Computed values

HSE06-D3(BJ)//r2SCAN+rVV10 run on bare Si(001)-2×1 surface, reaction Si3H8(g) → SiH(SiH3)2* + H* (dissociative adsorption) at neighbouring atoms of two dimers in one row (bare Si and bare Si), in-plane supercell area 2.36 nm² (remark: r2SCAN+rVV10 missed its lab check on barriers; a barrierless path may exist; a state with two lone dangling bonds may have a lower, spin-polarized form) finished: activation energy from the adsorbed state = 0.52 eV, ETS relative to separated reactants = -0.49 eV, reverse barrier = 2.22 eV, energetic span δE, max(Ej − Ei) with state j after state i = 0.52 eV
HSE06 (relaxed in HSE06) run on nitrogen incorporated in place of oxygen in an amorphous oxide of In, Ga and Zn in the atomic ratio 3:1:1, at the oxygen site bound to gallium at 1.85 and 1.95 Å and to indium at 2.16 Å before defect formation (remark: a learned potential made the glass; not checked against measurements, and a related check on crystals missed; one site in one model) finished: effective electron correlation energy (U) = 0.19 eV
PBE0-D3(BJ)/SMD//B3LYP-D4 run on H₃O⁺-mediated Si–O bond hydrolysis in Si(OH)₃–OSi(OH)₃ (SiO₂ cluster model) in aqueous solution, 1 further explicit water, etchant at 1 mol/L, associative path (remark: this method missed its lab check; with so few waters the separated reactants lie too high, so the etchant seems too reactive) finished: activation free energy at 25 °C (largest rise from the reactants or any earlier minimum) = 84.9 kJ mol⁻¹, common logarithm of the transition-state theory (TST) rate per bond per second in 1 molar etchant at 25 °C = -2.1
r²SCAN run on V2N (P-31m), Cu migration by the vacancy mechanism, on V's site, paired with a vacancy of V finished: Bader charge on Cu at the saddle point = 0.09 e, Cu magnetic moment at the saddle point = 0.01 Bohr magnetons, transition-state relaxation volume = 0.2 Å³, closest Cu-N contact in the saddle-point configuration = 2.03 Å